Simulation summary

| crystal | space group | functional | volume [Å³ per atom] |
|---|---|---|---|
| Mg5(OH)10·18H2O | P1 | r2SCAN+rVV10 | 6.7 |
| KNaPtTe2 | Pmmn | r2SCAN+rVV10 | 29.3 |
| SnBi4Te4 | P-3m1 | DFT-HSE06 | 34.7 |
| Sc4O | Pm-3m | DFT-PBE | 18.9 |